Simulation summary

When a surface Si atom (bonded to 3 Si, and to Ta of the adsorbate; 0.4 Å below the adsorbate-free surface's top heavy atom) beside intact adsorbed TaCl5 on Si(100)-p(2×2) (clean, buckled dimers) (coverage 0.85 per nm²) is calculated with PBEsol ΔSCF on r²SCAN+rVV10 geometries (remark: its lab check passed, but had no case like this; partly dissociated, with a bond stretched by over 18%; at best metastable, as a reacted form is lower), the Si 2p3/2 core-electron binding energy (CEBE) from the adsorbate-free substrate's vacuum level on a scale anchored to one measured line is 104.14 eV and the ΔE<sub>B</sub>(Si 2p3/2) relative to the substrate line is -0.20 eV.